r2SCAN gives praseodymium uranium oxide (PrU2O6) in #164 a B_0 of 190 GPa.
an optimally tuned hybrid (PBE-based, with a spin-orbit correction) predicts that scandium gallium oxide (ScGaO3) in #12 has a computed direct–fundamental bandgap difference (optimally tuned hybrid functional) of 0.00 eV.
r2SCAN predicts that hafnium cobalt arsenide (Hf2CoAs) in #11 has an average volume per atom of 17.1 A^3/atom.
r2SCAN gives DyNiAl intermetallic in #189 an average interband ε_2 from 800 to 2500 nm of 33.7, an average 700–1350 nm optical absorption per particle volume for a small spherical nanoparticle in water of 6.7 μm² per μm³ and an average 400–700 nm optical absorption per particle volume for a small spherical nanoparticle in water of 15.1 μm² per μm³.